Simulation summary

[DFT-PBEsol] NiSiSe [Pca21], (010) surface, 11.4 Å film: electron affinity (EA) = 4.81 eV
[PET-MAD-S 1.6 (machine-learned potential)] intermetallic Ca₂Pd₄InSn [P-3m1, No. 164], neutral Ca-on-Sn antisite (Ca_Sn), 32-atom cell, from the pure elements: defect formation enthalpy ΔHf = 0.71 eV